Calculated properties

Compound & System & Theory & Remark & Initial-state part of the Si 2p3/2 shift (relative to Si bonded to 2 H and 2 I in gaseous SiH2I2) [eV] \\
\hline
clean Si(100)-p(2×2) with buckled dimers & Si atom (bonded to 2 H and 2 I) of intact adsorbed SiH2I2, surface concentration Γ = 0.85 nm⁻² & r²SCAN ΔSCF on r²SCAN+rVV10 geometries & not checked against measurements; at best metastable, as a reacted form is lower & 0.87 \\